Calculations on a neutral Ga atom interacting with a neutral Mo atom in vacuum (lowest electronic state found, relative to the separate atoms) with scalar-relativistic r²SCAN (remark: not checked against measurements) yield a potential energy of interaction with the atoms 0.3 Å apart of 8275.9 eV, a potential energy of interaction with the atoms 0.35 Å apart of 5574.0 eV, a potential energy of interaction with the atoms 0.4 Å apart of 3855.5 eV, a potential energy of interaction with the atoms 0.45 Å apart of 2760.1 eV, a potential energy of interaction with the atoms 0.5 Å apart of 2037.4 eV and a potential energy of interaction with the atoms 0.6 Å apart of 1081.0 eV.